At the PBEsol level, Sc₂Nb₂BiAs [Cmcm] shows an E_form of -0.6 eV per atom.
According to rVV10, a 2D sheet of Ge₄SSe₃ [P2₁/m] (1 monolayer) has an E_form of -0.2 eV per atom.
At the RPA@r2SCAN level, HgAlBSnO6 [R3] shows an E_form of -1.9 eV per atom.
At the SevenNet-l3i5+D3(BJ) (machine-learned potential) level, V2CdBr6 [C2/m] (remark: not the ground state) shows an E_form of -1.0 eV per atom.
According to rev-vdW-DF2, LuAgTe₂ [P3̄m1] has an E_form of -0.8 eV per atom.
At the HSE06+D3(BJ) level, ZnSnO₃ [R3m] (remark: doubtful: it includes the strain energy of another functional's geometry) shows an E_form of -1.5 eV per atom.
According to r²SCAN, TaMo [P4mm] has an E_form of -0.2 eV per atom.
According to HSE06, HfTiMo2N4 [C2/m] (remark: doubtful: it includes the strain energy of another functional's geometry) has an E_form of -0.9 eV per atom.
At the HSE06 level, Au₄Ag₃Sn₂ [C2/m] (remark: doubtful: it includes the strain energy of another functional's geometry) shows an E_form of -0.1 eV per atom.
According to r²SCAN, Co₄Pt₃Ni [Immm] has an E_form of -0.1 eV per atom.
According to rev-vdW-DF2, ScNbPt₂Sn₂ [Pmn2₁] (remark: doubtful: it includes the strain energy of another functional's geometry) has an E_form of -0.7 eV per atom.
At the SevenNet-l3i5 (machine-learned potential) level, BaSr₃O₈ [Fmmm] shows an E_form of -1.9 eV per atom.